First-principles data

Au3CuIn (P21/c), (110) surface, 8.7 Å film by HSE (remark: doubtful: it includes the strain energy of another functional's geometry) => surface energy 0.91 J/m2
NbTi2 (001) (I4/mmm, no. 139), 8.7 Å slab by HISS (remark: doubtful: it includes the strain energy of another functional's geometry) => surface energy 1.66 J/m2
TlF (010) (Pmmn, no. 59), 17.8 Å slab by r²SCAN => surface energy 0.20 J/m2
Hg2Zn2S3Se (Cm), (010) surface, 8.0 Å film by GGA-PBEsol => surface energy 0.28 J/m2
Li5CuO4 (P-1), (100) surface, 6.6 Å film by HISS (remark: doubtful: it includes the strain energy of another functional's geometry) => surface energy 0.60 J/m2
V3Ag2S6Te (10-10) (P-62m, no. 189), 14.1 Å slab by r²SCAN => surface energy 0.98 J/m2
PtRh (10-11) (R-3m, no. 166), 9.4 Å slab by r2SCAN+SOC (remark: doubtful: it includes the strain energy of another functional's geometry) => surface energy 2.15 J/m2
BiSc6Se3 (100) (P21/m, no. 11), 10.0 Å slab by r²SCAN => surface energy 0.91 J/m2
Ir3B2 (Fdd2), (010) surface, 12.0 Å film by BEEF-vdW (remark: doubtful: it includes the strain energy of another functional's geometry) => surface energy 2.58 J/m2
Mg2Si (10-10) (P-62m, no. 189), 12.2 Å slab by HSE (remark: doubtful: it includes the strain energy of another functional's geometry) => surface energy 0.93 J/m2
Ti2Mo3 (R-3m), (11-20) surface, 11.0 Å film by GGA-PBEsol => surface energy 2.61 J/m2
Co2ZnGe (P4/mmm), (110) surface, 8.0 Å film by optB86b-vdW (remark: doubtful: it includes the strain energy of another functional's geometry) => surface energy 1.53 J/m2
B19 RhMo (100), 11.0 Å slab by r²SCAN => surface energy 2.51 J/m2
KClF6 (R-3), (11-20) surface, 11.2 Å film by PET-MAD-S 1.6+D3(BJ) (machine-learned potential) => surface energy 0.17 J/m2
Ir2NbYSb2 (100) (Pmn21, no. 31), 8.9 Å slab by r²SCAN => surface energy 1.59 J/m2
RhCrAs (10-10) (P-62m, no. 189), 16.6 Å slab by MACE-MPA-0 (machine-learned potential) (remark: not the ground state) => surface energy 1.20 J/m2
NiCo4 (100) (C2/m, no. 12), 3.5 Å slab by rev-vdW-DF2+SOC (remark: doubtful: it includes the strain energy of another functional's geometry) => surface energy 2.76 J/m2
AuZn4Ga (P4/mmm), (110) surface, 7.3 Å film by GGA-PBEsol => surface energy 0.57 J/m2
CsCl-type ZnSc (110), 11.7 Å slab by HSE (remark: doubtful: it includes the strain energy of another functional's geometry) => surface energy 1.46 J/m2
SnPdLa (001) (Pnma, no. 62), 7.9 Å slab by HSE (remark: doubtful: it includes the strain energy of another functional's geometry) => surface energy 1.24 J/m2
In2Mg6N (111) (Fm-3m, no. 225), 5.1 Å slab by HSEsol (remark: doubtful: it includes the strain energy of another functional's geometry) => surface energy 0.65 J/m2
MgZn2Se2Te (Imm2), (100) surface, 8.3 Å film by r²SCAN => surface energy 0.34 J/m2
InLuO3 (001) (Pnma, no. 62), 10.8 Å slab by vdW-DF2 (remark: doubtful: it includes the strain energy of another functional's geometry) => surface energy 1.29 J/m2
HfSc2P2 (101) (P4/mbm, no. 127), 12.7 Å slab by GGA-PBEsol => surface energy 2.02 J/m2
WCuAl (P3112), (0001) surface, 6.4 Å film by DFT-LDA (remark: doubtful: it includes the strain energy of another functional's geometry) => surface energy 2.13 J/m2
RuSrP (100) (P4/nmm, no. 129), 8.0 Å slab by r2SCAN+SOC => surface energy 1.21 J/m2
NbNaK2O4 (100) (I-4, no. 82), 5.7 Å slab by BEEF-vdW (remark: doubtful: it includes the strain energy of another functional's geometry) => surface energy 0.25 J/m2
ZrTiGe (I4/mmm), (001) surface, 14.8 Å film by GGA-PBEsol => surface energy 1.88 J/m2
HgNa2Se2 (100) (I4/mmm, no. 139), 10.6 Å slab by r²SCAN => surface energy 0.41 J/m2
Sn2Ag2Ba3 (010) (C2/m, no. 12), 9.9 Å slab by mBEEF (remark: doubtful: it includes the strain energy of another functional's geometry) => surface energy 0.56 J/m2
Rb2Ni3S4 (Fmmm), (110) surface, 7.5 Å film by HISS (remark: doubtful: it includes the strain energy of another functional's geometry) => surface energy 0.87 J/m2
Hf3Sc2N4 (10-11) (P-3m1, no. 164), 10.8 Å slab by HSE12s (remark: doubtful: it includes the strain energy of another functional's geometry) => surface energy 2.36 J/m2